Computed values

TaWS3Se (space group Cm), sheet, 1 layer
functional: r²SCAN+D3(BJ)
remark: doubtful
workfunction: 5.95 eV

ZnPSeS2 (space group C2/m), sheet, 1 layer
functional: HISS+SOC
ionisation energy: 6.86 eV

(100) tetragonal AuCuPtTi surface (space group I-4m2), thickness t = 9.7 Å
functional: MGGAC
workfunction: 4.96 eV

(110) orthorhombic BiGaSr surface (space group Pnma), thickness t = 8.4 Å
functional: HSE06
calculated band gap: 0.00 eV

monoclinic Al$_{3}$As$_{4}$In$_{4}$Sb$_{3}$ (space group Cm)
functional: HSE06
calculated energy gap between occupied and unoccupied states: 0.178 eV

hexagonal Sn$_{3}$SrTi (space group P6$_{3}$/mmc)
functional: HSE06
average DOS within approximately ±0.2 eV of the Fermi level: 0.407 states/eV per atom

orthorhombic Na$_{3}$NbS$_{2}$Se$_{2}$ (space group Fmm2), substitutional Bi impurity at the Se site, 1 out of 8
functional: DD-RSH-CAM
calculated energy gap between occupied and unoccupied states: 1.179 eV
net spin magnetisation per cell: 1 Bohr magnetons
maximum atom-resolved spin moment: 0.336 Bohr magnetons

orthorhombic Pb$_{2}$Se$_{3}$Sn$_{2}$Te (space group Pmmm), substitutional Ga impurity at the Sn site, 1 out of 8
functional: HSE06
calculated energy gap between occupied and unoccupied states: 0.000 eV

triclinic CsHO$_{7}$S$_{2}$ (space group P-1)
functional: r2SCAN
calculated minimum direct band gap: 6.312 eV

tetragonal NiPd$_{12}$Sn$_{3}$ (space group P4/mmm), neutral vacancy on the Pd sublattice (site 1 of 5), vs. pure elements, 32 atoms/cell
functional: PBEsol
formation energy: 1.34 eV

(11-20) rhombohedral Ni$_{2}$PdPt surface (space group R-3m), thickness t = 8.0 Å
functional: HSE06
remark: doubtful: it includes the strain energy of another functional's geometry
surface energy σ: 1.87 J m⁻²

(11-20) trigonal GaHRbSb surface (space group P3m1), thickness t = 10.9 Å
functional: PBEsol
surface energy σ: 0.41 J m⁻²

VW4O12 (space group I4/mmm), neutral B interstitial, 34-atom cell
functional: r2SCAN
average DOS within approximately ±0.4 eV of the Fermi level: 0.278 states/eV per atom
spin polarization ratio near the Fermi energy: 27.43 %
net spin magnetisation per cell: 5.76 Bohr magnetons
maximum atom-resolved spin moment: 2.369 Bohr magnetons

hexagonal AsRhSr (space group P6$_{3}$/mmc), neutral vacancy on the As sublattice, supercell size: 24 atoms
functional: SCAN+rVV10
average DOS within approximately ±0.4 eV of the Fermi level: 0.677 states/eV per atom

V3PO7 (space group R3m), (11-20) surface, 4.0 Å film
functional: PBEsol
calculated band gap: 0.23 eV

monoclinic MoSe$_{8}$V$_{3}$ (space group Pm)
functional: SOGGA
average DOS within approximately ±0.4 eV of the Fermi level: 0.549 states/eV per atom
spin polarization ratio near the Fermi energy: -7.46 %
maximum atom-resolved spin moment: 0.833 Bohr magnetons